{"compound": "Cs2ZnF5", "space_group": "P4/mmm", "system": "-2% biaxial strain in the (001) plane", "method": "PBEsol", "lowest optical phonon at the zone centre (negative if imaginary) [cm⁻¹]": 56.07}